Calculated properties

| Formula | System | Method | Remark | Result |
|---|---|---|---|---|
| CH3NC(ads) → CH2NC(ads) + H(ads) on the W(110) surface | - | r²SCAN+rVV10//rev-vdW-DF2 | not checked against measurements | reaction energy (each species adsorbed separately) -0.05 eV |
| surface reaction HF_ads + O_ads → OH_ads + F_ads on Mo(321) | - | optB88-vdW//rev-vdW-DF2 | not checked against measurements | reaction energy (each species adsorbed separately) -1.42 eV |
| Si(100)-(2×1), with one H on each dimer atom | etch step (*Si)2(*SiH)SiF + HF(g) + HF(g) → (*Si)2SiF2 + *SiH2 + HF(g) (HF breaking the Si-Si dimer bond, with a second HF as the proton's relay), 1.18 nm² cell | ωB97M-V//r²SCAN+rVV10 | not checked against measurements; other bonds change too | reaction energy (from the separated reactants to the adsorbed products, before desorption) 0.06 eV |
| bare Ru(0001) | reaction MoO2Cl2 → MoO2Cl2* (between the inhibitors) at a full inhibitor layer of (dimethylamino)trimethylsilane (bound by SiMe3(NMe2) → SiC5H14N* + ½ H2; 1.9 per nm²), 1.57 nm² cell | optB88-vdW//r²SCAN+rVV10 | not checked against measurements; the inhibitors move aside, over an unknown barrier | reaction energy (from the separated reactants to the adsorbed products) -2.23 eV |
| the reaction Al(N(CH3)2)2Br* → Al(N(CH3)2)Br* + N(CH3)2* on Al-terminated Al3Ta(110) | - | rev-vdW-DF2 | this method puts whole depositions too far uphill | reaction energy (each species adsorbed separately) 0.36 eV |
| bond-breaking step that turns adsorbed HCHO into adsorbed CH2 plus oxygen adatom on Al/Ir-terminated IrAl(110) | - | r²SCAN+rVV10//rev-vdW-DF2 | not checked against measurements | reaction energy (each species adsorbed separately) -0.40 eV |
| surface reaction TiI4* + H* → TiI3* + HI* on the Al-terminated Al3Ti(110) surface | - | RPBE//rev-vdW-DF2 | this method puts whole depositions too far uphill | reaction energy (each species adsorbed separately) 1.06 eV |
| amorphous SiO2 surface bearing 4.1 OH groups per nm² | reaction [C4H10O3P]* + Mo(CO)6 → [C4H10O3P]Mo(CO)5* + CO at a full inhibitor layer of butylphosphonic acid (bound by BuPO3H2 + OH* → PC4H10O3* + H2O; 3.4 per nm²), 1.45 nm² supercell | HSE06-D3(BJ)//r²SCAN+rVV10 | not checked against measurements; one patch of a glass that a learned potential made; the separated products may be too high; the slab has a lower form | reaction energy (from the separated reactants to the separated products) 0.53 eV |